[ωB97M-V/SMD//B3LYP-D4] intermediate in the aqueous oxidation of the Si-Si bond of SiH(OH)-SiH2 in the ring SiH(OH)(SiH2)3 (a cluster model of amorphous silicon) by HO2⁻, 3 further explicit waters, etchant at 1 mol/L, multistep oxidation; at this point: adduct: Wiberg bond order between the central Si and the leaving Si = 0.69, net atomic charge of the silicon centre from intrinsic atomic orbitals = 0.93 e, q_IAO(leaving Si) = -0.03 e